Computed values

DFT (r2SCAN) run on AgCrZrSe4 (space group Imma) finished: mean Bader basin volume (Ag) = 23.0 Å³, mean Bader basin volume (Cr) = 11.2 Å³, mean Bader basin volume (Zr) = 13.6 Å³, mean Bader basin volume (Se) = 29.6 Å³
DFT (r2SCAN) run on Zr12RhIn3 (space group P4/mmm) finished: width of hyperbolic range = 0.00 eV, mean interband ε2 from 800 to 2500 nm = 54
DFT (r2SCAN) run on ScCu4Au (space group F-43m) finished: states at the Fermi level per eV per atom of its element (Sc 3d) = 1.00, states at the Fermi level per eV per atom of its element (Cu 3d) = 0.18, states at the Fermi level per eV per atom of its element (Au 5d) = 0.038
r2SCAN+rVV10 run on PbY2I2 (space group R-3m) finished: field gradient Vzz (Pb) = 0.63 ×10²¹ V/m², field gradient's asymmetry (Pb) = 0.00, field gradient Vzz (Y) = 0.46 ×10²¹ V/m², field gradient's asymmetry (Y) = 0.00, field gradient Vzz (I) = -3.14 ×10²¹ V/m², field gradient's asymmetry (I) = 0.00
DFT (r2SCAN) run on CoAuSe4 (space group P2/m) finished: plasma frequency = 0.62 eV, rms Fermi velocity = 2.31 ×10⁵ m/s, resistivity times mean free path = 315 ×10⁻¹⁶ Ω m², lowest plasma frequency = 0.37 eV, highest plasma frequency = 0.76 eV, resistivity times mean free path along best axis = 226 ×10⁻¹⁶ Ω m²
DFT (r2SCAN) run on HoCo2Si2 (space group I4/mmm) finished: reflectance (450 nm) = 42 %, reflectance (550 nm) = 42 %, reflectance (633 nm) = 50 %, reflectance (650 nm) = 50 %
DFT (r2SCAN) run on Y2Pd6Sb3 (space group P-62m) finished: bulk modulus = 105 GPa
DFT (r2SCAN) run on Ba2CuAu6Si (space group R-3m) finished: wavelength (dip in reflectance) = 560 nm, reflectance (dip in reflectance) = 46 %
DFT (r2SCAN) run on Sc2AuIn (space group Fm-3m) finished: permittivity at 633 nm (ε1) = 4.3, permittivity at 633 nm (ε2) = 12
DFT (r2SCAN) run on Sc2Pd2Ga3 (space group C2/m) finished: shear modulus = 47.5 GPa, Young's modulus = 126 GPa, Poisson ratio = 0.32, density = 7.08 g/cm³, hydrostatic bulk modulus = 116 GPa, universal anisotropy index = 0.59
r2SCAN shifted to the HSE06 gap run on Dy2HgO4 (space group C2/m) finished: refractive index at 589 nm (along b) = 2.05, refractive index at 589 nm (at 55° from a) = 2.08, refractive index at 589 nm (at 23° from c) = 2.21
DFT (r2SCAN) run on La6Mg2FeCo (space group R3m) finished: nearest neighbours (La–Fe) = 2.46 Å, nearest neighbours (La–Co) = 2.69 Å, nearest neighbours (La–Mg) = 3.77 Å